Computed values

With DFT-r2SCAN, we obtain for Co-decorated Σ7 (21-30)[0001] STGB of HCP Ru (sitting substitutionally on Ru positions, solute excess counted as 3.28 solute atoms per nm²) a min. Co-Ru interatomic distance, d_min of 2.35 Å, a Bader charge of the Co solute of 0.17 e and a grain boundary expansion relative to the clean boundary, measured along the boundary normal of -0.15 Å.